First-principles data

formula, case, method, remark, result
hydroxylated α-cristobalite SiO₂(101) with 4.9 single silanols per nm², "reaction O-VOCl2* + NH3 → O-VOCl(NH2)* + HCl (co-reactant's ligand exchange; following O-H* + VOCl3 → O-VOCl2* + HCl; the grafted V is bonded to one O of the surface), lateral cell area of 1.63 nm²", r²SCAN+rVV10, -, zero-point correction to the activation barrier (from the adsorbed state) -0.28 eV; zero-point correction to the transition-state energy (relative to the separated reactants) -0.13 eV; zero-point correction to the adsorption energy before reaction 0.15 eV; zero-point correction to the reaction energy (from the separated reactants to the separated products) -0.08 eV
"Ge(111) capped by a monolayer of H, one on each topmost Ge", "etch step (*Ge)2GeI2 + I2(g) → (*Ge)GeI3 + *GeI (I2 breaking the Ge-Ge back bond; once the site has reacted with 1 HI), A = 1.25 nm² per surface cell", r²SCAN+rVV10, other bonds change too, zero-point correction to the activation barrier (from the adsorbed state) -0.03 eV; zero-point correction to the transition-state energy (relative to the separated reactants) -0.01 eV
"NH₂/NH-terminated β-Si₃N₄(101̄0) (4.5 NH₂/nm², 4.5 NH/nm²)", "etch step (*N)SiF3 + HF(g) + NH3(g) → *NH + NH3(g) + SiF4(g) (HF breaking the last Si-N back bond, with NH3 as the proton's relay; once the site has reacted with 2 HF; the site also has a dative bond to *NH2), 1.32 nm² slab model", r²SCAN+rVV10, -, zero-point correction to the activation barrier (from the adsorbed state) 0.00 eV; zero-point correction to the transition-state energy (relative to the separated reactants) 0.14 eV; zero-point correction to the co-adsorption energy of both molecules before reaction 0.14 eV; zero-point correction to the reaction energy (from the separated reactants to the separated products) 0.04 eV